Simulation summary

HSE06 on r2SCAN geometries run on a-InGaZnO₄ at a low density of 5.24 g/cm³, O atom (bonded to 2 Ga and 1 Zn; 2.50 Å from the defect) at interstitial H (charge +1; as a hydroxyl; nearest metals In at 2.6 Å, Zn at 2.7 Å, Zn at 2.7 Å, Zn at 2.7 Å and Ga at 3.3 Å) (remark: such values missed their lab check; a learned potential made the glass) finished: quadrupole coupling C_Q of ¹⁷O = 4.78 MHz